Simulation summary

Calculations on a Cd dopant on an Al site (Cd_{Al}) (next to 2 Co, 2 Ni and 4 Pt) in monoclinic Al6Ni2Pt3Co (space group C2/m) (site fraction 1/12) with AM05 (remark: not the ground state; doubtful: it includes the strain energy of another functional's geometry) yield a substitution energy E_sub of 1.53 eV.

Calculations on the (100) surface of tetragonal InCuPt2 (space group I4/mmm) (6.0 Å slab) with r2SCAN yield a mean nearest-neighbour (NN) spacing of 2.683 angstrom, a height difference between the highest and lowest nuclei in the film of 4.520 angstrom and a minimum nearest-neighbour distance of 2.620 angstrom.

With r2SCAN+D3(BJ)-ATM, we obtain for monoclinic SbSeCl (space group C2/m) an electron effective mass of 0.36 mₑ.

With r2SCAN, we obtain for a neutral Ag-on-Pt antisite (6-fold site) in Pt2AgSe3 (space group P-3m1) (36-atom cell) an average nearest-neighbor outward relaxation at the defect site of 0.160 angstrom and a largest atomic shift in the host crystal of 0.161 angstrom.

With PBEsol, we obtain for a neutral vanadium vacancy (Vac_{V}) in rhombohedral VNb2Hf2C5 (space group R-3m) (40-atom supercell, elemental reference states) a formation enthalpy of 5.22 eV.

With r2SCAN, we obtain for a neutral Nb vacancy (V_{Nb}) (6-fold site) in hexagonal CoNb (space group P63/mmc) (36-atom supercell) an average nearest-neighbor outward relaxation at the defect site of -0.186 angstrom and a largest atomic shift in the host crystal of 0.192 angstrom.

Calculations on monoclinic Mo3TaS6Te2 (space group Cm) with HSE06+D3(BJ) (remark: doubtful: it includes the strain energy of another functional's geometry) yield a ΔH_f of -0.89 eV atom⁻¹.

Calculations on the (100) surface of monoclinic AlGa2InO6 (space group C2/c) (9.3 Å slab) with HSE06 yield an ionization potential of 8.19 eV.

Calculations on the (11-20) surface of rhombohedral Cd2Mg2KAs3 (space group R-3m) (4.4 Å slab) with HSE06 yield a calculated lowest direct bandgap of 1.935 eV.

With r2SCAN, we obtain for neutral Nb on the Y site (Nb_{Y}) in tetragonal SnNbY (space group P4/nmm) (24-atom supercell, elemental reference states) a formation enthalpy of 1.77 eV.

Calculations on the (11-20) surface of rhombohedral CsO3Br (space group R3m) (16.1 Å slab) with HISS+SOC yield a calculated lowest direct bandgap of 6.695 eV.

Calculations on Zr6Se3S (space group Amm2) with r2SCAN yield a mixing energy relative to Zr3Se2 and Zr3S2 in the I4/mmm structure of 8.538 meV atom⁻¹.

With r2SCAN, we obtain for triclinic La4TeSe2S5 (space group P1) a ΔH_f of -2.01 eV atom⁻¹.

Calculations on the (010) surface of orthorhombic Ga2AuMgBa (space group Imm2) (11.4 Å slab) with MS-PBEl yield a work function Φ of 3.26 eV.

As measured, undoped TiMgO3 (geikielite, R-3) has a band gap of 3.7 eV. Calculations on a Cd dopant on a Ti site (Cd_{Ti}) in geikielite (TiMgO3) (space group R-3) (doped with 7.14% cadmium) with PBEsol0 yield a calculated maximum gap around the Fermi energy of 3.409 eV, a calculated gap between the highest occupied and lowest unoccupied levels of 2.477 eV, a net spin magnetisation per cell of 2 μB and a highest spin magnetic moment among all atomic sites of 0.420 μB.

With vdW-DF3-opt2, we obtain for a neutral Y vacancy (V_{Y}) in cubic Y3MgN (space group Pm-3m) (40-atom supercell) an average DOS within approximately ±0.4 eV of the Fermi level of 0.880 states/eV per atom.